First-principles data

compound  case  functional  remark  log10 of the uptake rate ratio, TiN(100) versus SiO2, 250 °C  log10 of the uptake rate ratio, TiN(100) versus SiO2, 400 °C
uncovered TiN(100) compared with amorphous SiO2 having an OH density of 4.1 nm⁻²  initial uptake of MoOCl4 after the inhibitor butanal (100 Pa; a layer with a one-molecule gap in each cell wherever it stays), precursor pressure of 10 Pa  transition-state theory on optB88-vdW//r²SCAN+rVV10 (no better than guessing on published processes)  r2SCAN+rVV10 missed its lab check on sticking probabilities; first steps on ideal surfaces, not a film's selectivity; one patch of a glass that a learned potential made; the slab has a lower form; this approach missed its lab check on selectivity; uptake on TiN(100) is rough  1.1  1.9